Computed values

AgRhMg3 [Cmcm] / DFT (r2SCAN) / n(Rh 4d) per atom summed over filled states 9.0 / occupied Rh 4d band center relative to the Fermi level -2.00 eV / n(Ag 4d) per atom summed over filled states 9.9 / occupied Ag 4d band center relative to the Fermi level -5.58 eV
MgSc2Y3 [P4/mmm] / DFT (r2SCAN) / n(Y 4d) per atom summed over filled states 2.3 / occupied Y 4d band center relative to the Fermi level -1.05 eV / n(Sc 3d) per atom summed over filled states 1.7 / occupied Sc 3d band center relative to the Fermi level -0.81 eV
In4RhMg3 [I4/mmm] / DFT (r2SCAN) / n(Rh 4d) per atom summed over filled states 8.6 / occupied Rh 4d band center relative to the Fermi level -2.03 eV / n(In 5s) per atom summed over filled states 1.3 / occupied In 5s band center relative to the Fermi level -5.88 eV / n(In 5p) per atom summed over filled states 2.6 / occupied In 5p band center relative to the Fermi level -3.32 eV
Bi4CoFe3O24As4 [P-1] / r²SCAN+U / n(Bi 6s) per atom summed over filled states 1.6 / occupied Bi 6s band center relative to the Fermi level -8.54 eV / n(Bi 6p) per atom summed over filled states 1.2 / occupied Bi 6p band center relative to the Fermi level -4.22 eV / n(Co 3d) per atom summed over filled states 6.9 / occupied Co 3d band center relative to the Fermi level -4.40 eV
CuTlK2Br4 [Cmcm] / r²SCAN+rVV10 / n(K 3p) per atom summed over filled states 6.0 / DOS-weighted average of E − E_VBM over occupied K 3p states -13.17 eV / n(Tl 6s) per atom summed over filled states 2.0 / DOS-weighted average of E − E_VBM over occupied Tl 6s states -4.74 eV / n(Tl 6p) per atom summed over filled states 0.8 / n(Cu 3d) per atom summed over filled states 9.9
Ga3Pt8Ge [Pm] / DFT (r2SCAN) / n(Pt 5d) per atom summed over filled states 9.0 / occupied Pt 5d band center relative to the Fermi level -3.49 eV / n(Ga 4s) per atom summed over filled states 1.1 / occupied Ga 4s band center relative to the Fermi level -7.84 eV / n(Ga 4p) per atom summed over filled states 2.2 / occupied Ga 4p band center relative to the Fermi level -4.76 eV
Th2S3-type titanium(III) oxide [Pnma] / r²SCAN+U / n(Ti 3d) per atom summed over filled states 2.2 / DOS-weighted average of E − E_VBM over occupied Ti 3d states -3.65 eV / n(O 2p) per atom summed over filled states 5.0 / DOS-weighted average of E − E_VBM over occupied O 2p states -5.36 eV
lithium zinc germanate [Pmn21] / DFT (r2SCAN) / n(Zn 3d) per atom summed over filled states 9.9 / DOS-weighted average of E − E_VBM over occupied Zn 3d states -3.74 eV / n(Ge 4s) per atom summed over filled states 0.5 / DOS-weighted average of E − E_VBM over occupied Ge 4s states -6.48 eV / n(Ge 4p) per atom summed over filled states 1.0 / DOS-weighted average of E − E_VBM over occupied Ge 4p states -3.56 eV
CaMn5Cl12 [C2/m] / r²SCAN+U+rVV10 / n(Mn 3d) per atom summed over filled states 5.2 / DOS-weighted average of E − E_VBM over occupied Mn 3d states -2.78 eV / n(Cl 3p) per atom summed over filled states 5.6 / DOS-weighted average of E − E_VBM over occupied Cl 3p states -2.48 eV
PdRuLa2C [P4/mmm] / DFT (r2SCAN) / n(Pd 4d) per atom summed over filled states 9.3 / occupied Pd 4d band center relative to the Fermi level -2.60 eV / n(C 2p) per atom summed over filled states 3.1 / occupied C 2p band center relative to the Fermi level -3.02 eV
Rh2MoZr3 [P4/mmm] / DFT (r2SCAN) / n(Zr 4d) per atom summed over filled states 2.9 / occupied Zr 4d band center relative to the Fermi level -2.45 eV / n(Mo 4d) per atom summed over filled states 5.4 / occupied Mo 4d band center relative to the Fermi level -1.58 eV / n(Rh 4d) per atom summed over filled states 8.3 / occupied Rh 4d band center relative to the Fermi level -3.10 eV
Bi4SnLa2 [I4/mmm] / r²SCAN+rVV10 / n(La 5d) per atom summed over filled states 2.1 / n(La 4f) per atom summed over filled states 0.2 / occupied La 4f band center relative to the Fermi level -1.16 eV / n(Sn 5s) per atom summed over filled states 1.6 / occupied Sn 5s band center relative to the Fermi level -6.94 eV / n(Sn 5p) per atom summed over filled states 2.4